Computed values

Formula & Space group & System & Functional & Remark & Result \\
\hline
Si–Si backbond cleavage by aqueous OH⁻ at SiH-Si in the H-terminated Si9 dimer cluster model of Si(100) & - & microsolvated by 3 extra waters, 1 mol/L etchant, associative route & LC-ωPBE-D3(BJ)/SMD//B3LYP-D4 & this method missed its lab check & Gibbs free energy of the product complex relative to the separated reactants at 25 °C -51.6 kJ mol⁻¹ \\
adsorbed CH4 on amorphous SiO2 at an OH coverage of 4.1 groups per nm² & - & non-dissociative adsorption, θ = 0.69 nm⁻² & r2SCAN+rVV10 & this method missed its lab check; one small patch, and a learned potential made the glass; the surface is metastable, as it has a lower form & binding energy to the surface (negative if bound) -0.23 eV \\
perovskite (SrHfO3)_8 containing 1 substitutional Mg at Sr positions & - & stress-free, space group Pm, pseudocubic axes a ≤ b ≤ c & r2SCAN+rVV10 & not checked against measurements & a-axis lattice constant 4.058 Å; b 4.060 Å; unit-cell dimension c 4.063 Å; V per formula unit 66.94 Å^3; mean octahedron–anion–octahedron bond angle 155.0 degrees; max. cell-angle deviation from 90° 0.7 degrees \\
molybdenum carbide (Mo2C) & Pbcn, #60 & H at a vacancy trap on the Mo sublattice & r2SCAN+rVV10 on rescaled r2SCAN geometries & not checked against measurements & log₁₀(N_vac/N_host) for a trapped H fraction of 0.5 at T = 100 °C -5.0; log₁₀(N_vac/N_host) for a trapped H fraction of 0.5 at T = 400 °C -2.9; log₁₀(N_vac/N_host) for a trapped H fraction of 0.5 at T = 800 °C -1.9 \\
hcp Ru(0001) / 3.5 C atoms nm⁻² / hcp Ru(0001) & - & bottom-up layer sequence, 0° between close-packed rows & PBEsol & the same calculation in r2SCAN missed its lab check; an idealized interface & W_sep (weakest cleavage plane) 5.44 J/m² \\
Hf(NMe2)4 adsorbed on aminated monoclinic HfO2(001), with 3.8 bridging NH2 and 3.8 bridging OH per nm² & - & non-dissociative adsorption, θ = 0.95 nm⁻² & HSE06-D3//r2SCAN+rVV10 & not checked against measurements; the surface is metastable, as it has a lower form; at best metastable, as a reacted form is lower in r2SCAN+rVV10 & binding energy to the surface (negative if bound) -1.67 eV \\
a-InGaZnO4 (low density, 5.53 g/cc) & - & In atom (neighbours O at 2.10, 2.12, 2.14, 2.22, 2.36 and 2.46 Å; nearest metal Zn at 3.07 Å; 3.0 Å from the defect) at an O vacancy (charge +2; the missing O was bonded to 2 In and 1 Ga; nearest metals In at 2.5 Å, Ga at 3.0 Å, In at 3.0 Å, Zn at 3.1 Å and In at 3.3 Å) & LAK ΔSCF on r2SCAN geometries & not checked against measurements; a learned potential made the glass; without the cell's charged background, about 0.2 eV higher per unit of positive charge & ΔBE(In 3d) relative to the In mean in the defect-free film 0.17 eV \\
wurtzite-phase Al0.75Y0.25N (0001) layer between two grounded Si-terminated CoSi2 (111) contacts & - & 8 cation planes thick, ordered alloy with zigzag chains of the rarer cation, fluorite-type CoSi2 strained to fit the film, abrupt single-domain model, at the interface that the polarization points toward & r2SCAN+rVV10 & not checked against measurements; an electrode reconstructed & height of the first electrode layer above the film's outermost cations 2.32 Å; first-layer buckling of the electrode 0.11 Å; σ_Bader (electrode half next to the interface) -4.75 e/nm²; average Bader charge per N atom in the film's outermost N layer -2.27 e; z(outermost N) − z(outermost cations) in the film (z pointing outward) -0.35 Å \\
clean Cu(100) surface after uptake of 7.9 N atoms/nm² & - & reaction 1/2 N2(g) → N(surface), surface unit cell of 1.01 nm² & RPBE//r2SCAN+rVV10 & r2SCAN+rVV10 missed its lab check & mean reaction energy between zero coverage and this coverage 0.91 eV; mean energy change of the reaction on going from 3.9 nm⁻² to this coverage 0.98 eV \\
gas-phase reaction AlH2(iPr-amd) → AlH2(CH3) + CH3CH(CH3)NC(CH3)NCHCH3 & - & iPr-amd: N,N'-diisopropylacetamidinate & transition-state theory on ωB97M(2)//PBE0-D3(BJ) with Lindemann falloff & the same calculation in ωB97M-V missed its lab check on main-group rates; the saddle lies below the separated products; a bond opens before this saddle, over an unknown barrier & log k upper limit (base 10, k in s⁻¹) at 300 °C and 100 Pa N2 -8.5 \\
monoclinic ZrO2 & P21/c & Pb on Zr's site, in its lowest form at each charge & DD-r2SCAN & not checked against measurements & lowest eigenvalue of the elastic dipole tensor in charge state 0 (positive for lattice expansion) 2.8 eV; P_2 (q = 0), elastic dipole tensor eigenvalue with P_1 ≤ P_2 ≤ P_3 (positive for expansion) 4.8 eV; P_1 in the 0 charge state (elastic dipole principal values ordered P_1 ≥ P_2 ≥ P_3, positive for dilatation of the crystal) 6.1 eV \\
MoH(CO)2(a) → MoH(CO)(a) + CO(a) on the molybdenum (110) surface & - & - & harmonic transition-state theory on r2SCAN+rVV10//rev-vdW-DF2 & the same calculation in rev-vdW-DF2 missed its lab check on barriers & log10(k_f/s⁻¹) at 200 °C 7.6; log10(k_f/s⁻¹) at 300 °C 8.6; log10(k_f/s⁻¹) at 400 °C 9.3; base-10 logarithm of the per-site reverse rate constant in s⁻¹ at 300 °C and unit coverages 11.0 \\
pre-reaction complex for the gas-phase abstraction reaction TiCl4 + CH3 → TiCl3 + CH3Cl & - & spin-1/2 state & ωB97M-V//ωB97X-D3(BJ) & not checked against measurements & ΔH_298 with respect to the isolated reactants -3.0 kJ mol⁻¹ \\
aqueous-phase complexation reaction Hf(OH)4(H2O)2 + C6H8O7 ⇌ Hf(C6H5O7)(OH)(H2O)3 + 2 H2O & - & ligand, in any protonation state: citrate & ωB97M-V/SMD//B3LYP-D4 with 12 explicit outer waters & not checked against measurements, and ωB97M-V/SMD's mean absolute error on binding constants is 1.8 log units & log K_eq at 25 °C 14.9; standard reaction Gibbs energy at 25 °C -84.9 kJ mol⁻¹ \\
gas-phase dissociation SnMe2(OMe)2⁺ → SnMe2(OMe) + OCH3⁺ (rearranged) & - & - & ωB97M-V//ωB97X-D3(BJ) & not checked against measurements & 0 K dissociation energy 1.90 eV \\
isolated Ar⁰–La⁰ atom pair & - & in the lowest electronic state located & scalar-relativistic r2SCAN & - & highest occupied orbital eigenvalue ε_H at 3.25 Å -2.77 eV; highest occupied orbital eigenvalue ε_H at 3.5 Å -2.84 eV \\
Zn atom dissolved interstitially in amorphous LaAlO3 & - & charge state +1, E_F at midgap, averaged over the lowest-energy site of each cell & r2SCAN+rVV10 on r2SCAN geometries & not checked against measurements; a learned potential made the glass & solution energy relative to bulk Zn 0.88 eV; dissolution energy with respect to a free Zn atom -0.81 eV \\
α-Al2O3 & - & Ga_Al center, charge +1, spin 1/2, about C1 symmetry, nucleus: Al with 6 O at 1.84 to 1.96 Å, 1.93 Å from the atom with the most spin & DD-PBE0 on HSE06 geometries & the isotropic part lacks core polarization & isotropic ²⁷Al HFCC -13.9 MHz; ²⁷Al anisotropic hyperfine constant b (A∥ = a + 2b) 0.87 MHz \\
gallium nitride (GaN) & - & H_i-F_i pair, charge 0, Cs symmetry, local vibrational mode: the 6th highest of 8, in a phonon gap & r2SCAN & its lab check passed, but had no case like this & harm. freq. 521 cm-1; harmonic LVM frequency ω after D-for-H substitution at the defect 468 cm-1; harmonic vibrational frequency with one ¹⁴N atom 1.01 Å from the defect's H replaced by ¹⁵N 511 cm-1 \\
gas-phase dissociative ionization e⁻ + AsMe2(NHMe) → AsMe2 + NHMe⁺ (rearranged) + 2 e⁻ & - & - & PBE0-D3(BJ)//ωB97X-D3(BJ) & not checked against measurements & thermochemical threshold at 0 K 8.65 eV \\
monolayer H-terminated Si(111) (one H per top Si atom) after uptake of a further 3.5 H atoms per nm² & - & surface unit cell of 1.15 nm² & rev-vdW-DF2//r2SCAN+rVV10 & a rebuilt layer, which a real surface needn't reach; r2SCAN+rVV10 missed its lab check on level shifts & change in the vacuum level from the unmodified surface, with potentials aligned deep in the slab 0.12 eV \\
hafnium nitride (HfN) & Fm-3m, #225 & Zn_N center & r2SCAN & - & QTAIM atomic charge q(Zn) -1.80 e; local magnetic moment on Zn 0.0 Bohr magnetons; trace of the relaxation volume tensor 12.9 Å^3; shortest Zn-Hf interatomic distance 2.40 Å \\
rhodium silicide (Rh2Si) & Pnma, #62 & Rh_i center & r2SCAN + transition-state theory with r2SCAN vibrations & this method missed its lab check on diffusion in compounds & base-10 logarithm of the b-axis defect diffusivity in cm²/s at 300 °C -5.5 \\
gas-phase H2O activation by Ru(C6H6) through oxidative addition to yield RuH(C6H6)(OH) & - & - & ωB97M-V//ωB97X-D3(BJ) (ωB97X-V for some structures) & this method missed its lab check on transition metals' reaction enthalpies & enthalpy change of the reaction at 298 K -141.0 kJ mol⁻¹; Gibbs free energy of reaction at 100 °C and 1 bar -84.3 kJ mol⁻¹; Gibbs free energy of reaction at 200 °C and 1 bar -68.7 kJ mol⁻¹; Gibbs free energy of reaction at 300 °C and 1 bar -53.2 kJ mol⁻¹; Gibbs free energy of reaction at 400 °C and 1 bar -37.9 kJ mol⁻¹ \\
Lu-Ni-Ga compound LuNiGa & Pnma, #62 & relaxed using the r2SCAN functional, b the shortest axis and c the longest & r2SCAN + Boltzmann transport with a constant mean free path & this method missed its lab check; so anisotropic that a polycrystal's value can lie far from the mean & apparent carrier concentration from the magnitude of the mean Hall coefficient at 295 K 3.19 ×10²² cm⁻³; Hall mobility per nanometre of carrier mean free path (T = 295 K) 1.35 cm2/V·s \\
β-Ga2O3 & - & Co_Ga center, charge -1, spin 3/2, on the Ga site with 6 O at a mean 2.00 Å, about Cs symmetry, nucleus: O with 3 Ga at 1.84 to 2.03 Å and 1 Co at 2.09 Å, 2.09 Å from the atom with the most spin, mean of 3 alike & PBEsol on HSE06 geometries & the sign means little, as η is near 1 & quadrupolar coupling constant χ of oxygen-17 -3.02 MHz \\
surface reaction CHCHC(CHC)CHCH* + O* ⟶ CHCHC(CHC)CHC* + OH* on the Co(0001) slab & - & - & rev-vdW-DF2 & this method missed its lab check & activation barrier from reactants adsorbed at infinite separation 1.27 eV \\
non-crystalline In–Ga–Zn oxide with [In]:[Ga]:[Zn] = 3:2:1 & - & Zn atom (bonded to 4 O; 3.84 Å from the defect) at an O vacancy holding one H (charge -1; as H on metal; the missing O was bonded to 2 In and 2 Ga; nearest metals Ga at 2.0 Å, In at 2.1 Å, In at 2.2 Å, Ga at 2.2 Å and In at 3.5 Å) & HSE06 on r2SCAN geometries & such values missed their lab check; a learned potential made the glass; metals trap two of the electrons, and in HSE06 such forms are almost never as stable as charge +1 & ⁶⁷Zn quadrupolar coupling constant C_Q 23.3 MHz \\
HfZrO4 & Pc & F on O's site next to a vacancy of Zr, polar orthorhombic phase, Hf and Zr in alternate (001) planes, charge -1, on the O site with 2 Hf at 2.04 to 2.13 Å and 1 Zr at 2.17 Å, atom: O with 1 O at 1.49 Å and 1 Hf at 2.12 Å, 1.7 Å from the defect & r2SCAN & - & O Bader charge q (ground state) -0.63 e; shift in the QTAIM atomic charge of O from its value in the defect-free crystal 0.69 e \\
AlH(CH3)* → AlH* + CH3* on Al/Co-terminated CoAl(110) & - & - & rev-vdW-DF2 & - & breaking Al-C bond distance at the TS 2.52 Å; magnitude of the TS imaginary frequency with the slab atoms held fixed 165 cm-1; q_Bader(ads) at the TS 0.24 e; ZPE correction to E_a,fwd -0.03 eV \\
Ta & Im-3m, #229 & under uniaxial strain perpendicular to (111), in-plane lattice parameters fixed & r2SCAN & past the first instability in r2SCAN & minimum eigenvalue of the acoustic tensor at 27% tensile strain 12.3 GPa; minimum eigenvalue of the acoustic tensor at 30% tensile strain 9.5 GPa; minimum eigenvalue of the acoustic tensor at 33% tensile strain 6.3 GPa \\
non-crystalline In–Ga–Zn oxide with [In]:[Ga]:[Zn] = 2:1:1 & - & O atom (bonded to 3 In and 1 Ga; 2.76 Å from the defect) at interstitial H (charge +1; as a hydroxyl; nearest metals Zn at 2.3 Å, In at 2.6 Å, In at 2.7 Å, In at 2.9 Å and In at 2.9 Å) & LAK on r2SCAN geometries & such values missed their lab check; a learned potential made the glass & ¹⁷O QCC (C_Q) -2.21 MHz \\